| Formula | System | Method | Remark | Enthalpy at 298 K relative to the separated reactants [kJ/mol] |
|---|---|---|---|---|
| reactant complex of the gas-phase abstraction Rh(Me-amd)(CO)2 + OH → Rh(CH3NC(CH3)NCH2)(CO)2 + H2O | doublet; Me-amd: N,N'-dimethylacetamidinate | PBE0-D3(BJ)//ωB97X-D3(BJ) | not checked against measurements | -103.5 |